Y4InN3(10-13) (P63/mmc) was studied in r2SCAN (remark: perhaps lowered by a distortion), where its surface energy equals 1.48 J/m2. FeBe4Ge (F-43m) was studied in r2SCAN, where its bulk modulus equals 161 GPa. Cs6Ta5ReOCl4F30(102) (P1) was studied in r2SCAN+rVV10 (remark: perhaps lowered by a distortion), where its surface energy equals 0.17 J/m2. Within HSE06, ZnSnGe4As2 (P-4m2) is found to have a theoretical band gap of 0.00 eV. Y3C2 (P-3m1) was studied in phonons alone in PBEsol, at 300 K, where its mean free path of electrons at 300 K equals 7.1 nm. Within optB88-vdW, Al2TeSe2 (Cmc21) is found to have an energy of formation of -0.73 eV/atom. PtGeS (Pca21) was studied in DD-r2SCANH with spin-orbit coupling, where its excess of the least direct gap over the band gap by DD-r2SCANH equals 0.53 eV. Within r2SCAN, the (11-20) surface of NaY2MgIrH12 (R3m) is found to have a surface energy of 0.34 J/m2. Within r2SCAN, NdCoC2 (Amm2) is found to have a volume of 13.0 Å³/atom. BeI2 (Pna21) was studied in r2SCAN, where its theoretical band gap equals 4.96 eV. Within r2SCAN's bands fitted to HSE06's (with spin-orbit coupling), La2YAlTe6 (Cmc21) (temperature: 900, bands: hse06, carriers: holes, doping: 19) is found to have a band gap of the bands used, in HSE06 with spin-orbit coupling of 1.50 eV. BaSrGaSbO6 (F-43m) was studied in HSE06, where its theoretical least direct gap equals 2.62 eV, its density equals 6.75 g/cm³ and its energy above competing phases equals 45 meV/atom. Ti7Ge2N10 (P-3m1) was studied in r2SCAN, from the optical spectrum, where its plasma energy of the free electrons equals 4.17 eV. Rb4NaLu3Ta2O12 (P21212) was studied in r2SCANh, of the electrons alone, at long wavelengths, where its refractive index equals 1.775 and its birefringence equals 0.156. tetragonal Nb5Ge3 was studied in r2SCAN, where its net moment equals 0.00 μB/atom. YBiB15C11N15H26Te3 (P1) was studied in r2SCAN+rVV10, where its volume equals 10.2 Å³/atom.